First-principles data

According to r²SCAN, for the best-conducting or the mean polarisation, rutile-type chromium dioxide (remark: above a zero of ε1 at 0.79 eV that is too damped to count) has an energy of the lowest plasmon for the best-conducting or the mean polarisation of 10.26 eV.

At the r²SCAN, for the best-conducting or the mean polarisation level, C54 titanium disilicide in No. 70 (remark: above a zero of ε1 at 1.10 eV that is too damped to count) shows an energy of the lowest plasmon for the best-conducting or the mean polarisation of 19.51 eV.

At the r²SCAN, for the best-conducting or the mean polarisation level, Ag3In8Ga in Pm-3m shows an energy of the lowest plasmon for the best-conducting or the mean polarisation of 10.65 eV.

According to r²SCAN+rVV10, for the best-conducting or the mean polarisation, tetragonal La8GeSb5 in No. 82 (remark: above a zero of ε1 at 0.83 eV that is too damped to count) has an energy of the lowest plasmon for the best-conducting or the mean polarisation of 13.43 eV.

According to r²SCAN, for the best-conducting or the mean polarisation, tetragonal PbTlK in No. 129 (remark: above a zero of ε1 at 1.73 eV that is too damped to count) has an energy of the lowest plasmon for the best-conducting or the mean polarisation of 10.09 eV.

At the r²SCAN, for the best-conducting or the mean polarisation level, Ba2Pd in P42/mnm (remark: above a zero of ε1 at 0.28 eV that is too damped to count) shows an energy of the lowest plasmon for the best-conducting or the mean polarisation of 5.61 eV.

According to r²SCAN, for the best-conducting or the mean polarisation, tetragonal Al14Zn3Ta2Ge in No. 129 has an energy of the lowest plasmon for the best-conducting or the mean polarisation of 16.70 eV.

At the r²SCAN, for the best-conducting or the mean polarisation level, hexagonal TaHgS2 in No. 194 (wavelength: 633, thickness: 10) shows an energy of the lowest plasmon for the best-conducting or the mean polarisation of 1.17 eV.